{"formula": "MgAu contact to AlAs (001)", "xc": "r²SCAN", "specific interface energy γ_i [J/m^2]": 0.84}
{"formula": "ScB2 contact to ZnO (000-1)", "xc": "r²SCAN", "specific interface energy γ_i [J/m^2]": -3.89}
{"formula": "EuSi2 contact to 4H-SiC (000-1)", "xc": "r²SCAN", "specific interface energy γ_i [J/m^2]": 1.87}
{"formula": "VIr3 on ZnO(000-1)", "xc": "r²SCAN", "specific interface energy γ_i [J/m^2]": 1.66}
{"formula": "Hf on GaSb(110)", "xc": "r²SCAN", "specific interface energy γ_i [J/m^2]": 0.13}
{"formula": "W2B on GaP(001)", "xc": "r²SCAN", "specific interface energy γ_i [J/m^2]": 1.23}
{"formula": "TiSi2 on Si(001), with segregated P", "xc": "r²SCAN", "specific interface energy γ_i [J/m^2]": 1.38}
{"formula": "MoP contact to AlN (000-1)", "xc": "r²SCAN", "specific interface energy γ_i [J/m^2]": 2.05}
{"formula": "TaC contact to AlGaN2 (000-1)", "xc": "r²SCAN", "specific interface energy γ_i [J/m^2]": -0.51}
{"formula": "YIr contact to CdZnTe2 (110)", "xc": "r²SCAN", "specific interface energy γ_i [J/m^2]": -0.40}
{"formula": "CoGa3 contact to Si (111)", "xc": "r²SCAN", "specific interface energy γ_i [J/m^2]": 1.10}
{"formula": "Sc3Si5 contact to InAs (001)", "xc": "r²SCAN", "specific interface energy γ_i [J/m^2]": 0.13}
{"formula": "Pt2Si contact to Si (001), with In segregated at the interface", "xc": "r²SCAN", "specific interface energy γ_i [J/m^2]": 0.65}
{"formula": "CoSi2 contact to BP (001)", "xc": "r²SCAN", "specific interface energy γ_i [J/m^2]": 1.45}
{"formula": "PdGa contact to Ge (001)", "xc": "r²SCAN", "specific interface energy γ_i [J/m^2]": 0.86}
{"formula": "MoNi3 contact to InGaP2 (001)", "xc": "r²SCAN", "specific interface energy γ_i [J/m^2]": 0.14}
{"formula": "PdPb2 contact to ZnO (0001)", "xc": "r²SCAN", "specific interface energy γ_i [J/m^2]": 1.03}
{"formula": "Nb3Ga contact to GaP (001)", "xc": "r²SCAN", "specific interface energy γ_i [J/m^2]": 0.54}
{"formula": "MoRh3 contact to ZnO (10-10)", "xc": "r²SCAN", "specific interface energy γ_i [J/m^2]": 2.03}
{"formula": "ScIr contact to AlGaN2 (000-1)", "xc": "r²SCAN", "specific interface energy γ_i [J/m^2]": 1.32}
{"formula": "ScAu contact to ZnO (10-10)", "xc": "r²SCAN", "specific interface energy γ_i [J/m^2]": -3.35}
{"formula": "CuAl2 contact to Ge (001)", "xc": "r²SCAN", "specific interface energy γ_i [J/m^2]": 0.82}
{"formula": "Ni2In3 contact to AlGaN2 (000-1)", "xc": "r²SCAN", "specific interface energy γ_i [J/m^2]": 2.13}
{"formula": "RuAl contact to GaN (000-1)", "xc": "r²SCAN", "specific interface energy γ_i [J/m^2]": 1.91}